Simulation summary

Compound, Space group, System, Functional, Mean NN distance [Å], Film thickness (nucleus to nucleus) [Å], Minimum atomic pair distance r_min [Å]
SnNiBaGe2, I4mm, "(1 0 0) surface, 6.9-Å-thick slab", DFT (r2SCAN), 2.630, 4.950, 2.294